DFT results

At the r2SCAN level, the (10-10) surface of Ta3AlC2 (space group P63/mmc) (ending in C (out of TaC) over Ta (out of TaC) and TaAl) shows a work function of 5.02 eV.